Computed values

compound  symmetry  case  method  remark  result
H3O⁺-mediated Si–N hydrolysis in the SiN_x cluster model Si(NH2)3-NH2 in aqueous acid  -  no further explicit waters, etchant at 1 mol/L, associative path  ωB97M-V/C-PCM//B3LYP-D4  this method missed its lab check; with so few waters the separated reactants lie too high, so the etchant seems too reactive  G_rel of the reactant complex (RC) at 25 °C, with the infinitely separated reactants set to zero -114.6 kJ/mol; Gibbs free energy of the first transition state (Si-O bond formation and H transfer) relative to the separated reactants at 25 °C -57.3 kJ/mol; G(adduct intermediate) − G(separated reactants) at 25 °C -182.1 kJ/mol; Gibbs energy of the Si–N cleavage transition state (TS2) at 25 °C measured from the reactants at infinite separation -150.3 kJ/mol; ΔG(separated reactants → product complex) at 25 °C -173.6 kJ/mol
monoclinic ZrO2  P21/c, No. 14  fluorine–magnesium complex (F_{O}–Mg_{Zr}), charge 0, spin 1/2, on the O site with 3 Zr at a mean 2.09 Å, about C1 symmetry, nucleus: O with 3 Zr at 2.03 to 2.18 Å, 2.91 Å from the atom with the most spin  r2SCAN on HSE06 geometries  this charge is never the stable one  oxygen-17 quadrupole coupling constant (QCC) -1.00 MHz; atomic spin population (Voronoi partitioning) 0.035 electrons
amorphous indium gallium zinc oxide with an atomic ratio of In:Ga:Zn = 1:3:6  -  Zn atom (bonded to 4 O; 2.66 Å from the defect) at an O vacancy holding two H (charge +2; as one H on metal and a hydroxyl; the missing O was bonded to 4 Zn; nearest metals Zn at 1.8 Å, Zn at 2.1 Å, Zn at 2.7 Å, Zn at 2.9 Å and Ga at 3.5 Å)  LAK on r2SCAN geometries  such values missed their lab check; a learned potential made the glass  ⁶⁷Zn C_Q 17.4 MHz
Si(100)-(2×1) surface with all dimers doubly occupied by Br (one per dimer atom)  -  one impact of a neutral 5 eV F atom, normal incidence, aimed 0.1 Å from the highest Si atom, on a line passing 0.77 Å from an Br 2.1 Å above the top and 0.10 Å from an Si at the top, slab at 0 K, depths below the host's highest atom, negative above it  r2SCAN molecular dynamics  one trajectory, not a mean  projectile kinetic energy Ek at time 1.2 fs 5.45 eV; projectile kinetic energy Ek at time 9.7 fs 5.54 eV; projectile kinetic energy Ek at time 18 fs 5.71 eV; projectile kinetic energy Ek at time 26.5 fs 4.16 eV; projectile kinetic energy Ek at time 31.2 fs 1.86 eV; projectile kinetic energy Ek at time 40.4 fs 3.18 eV
amorphous In-Zn oxide (In:Zn = 1:2)  -  Zn atom (bonded to 5 O; 3.51 Å from the defect) at interstitial H (charge -1; as H on metal; nearest metals Zn at 1.6 Å, In at 1.8 Å, Zn at 2.3 Å, Zn at 3.3 Å and In at 3.4 Å)  HSE06 on r2SCAN geometries  such values missed their lab check; a learned potential made the glass; usually not the lowest form at this charge  ⁶⁷Zn C_Q -18.7 MHz
YAG (Al5Y3O12)  -  oxygen-site bromine (Br_{O})  r2SCAN with HSE06 band edges  a further charge may be stable; a charge may not be stable; the carriers may be the host's own; this method missed its lab check  highest stable charge state 5 e
polar orthorhombic (Pca21) ZrO2 with Ca on 6.25% of the cation sites and W on 6.25% of the cation sites  -  stress-free, one quasi-random Zr28Ca2W2O64 cell, uniform polarization reversal with oxygen crossing the cation planes, through Pbcm  r2SCAN+rVV10  this method missed its lab check; real films switch at far lower fields  intrinsic coercive field from the maximum slope of the switching path, forward 13.9 MV/cm; intrinsic coercive field from the maximum slope of the switching path, backward 13.8 MV/cm
surface reaction HCOOH_ads → CHOH_ads + O_ads on Ru(0001) with 2.0 × 10¹⁴ cm⁻² of preadsorbed CH2CHCHCH2  -  1.02 nm² of surface per periodic cell  optB88-vdW//rev-vdW-DF2  the same calculation in rev-vdW-DF2 missed its lab check on clean surfaces' barriers  Ea from the adsorbed reactant 0.82 eV; transition-state destabilization relative to the clean surface, both energies referenced to the gas (positive = less stable) 0.10 eV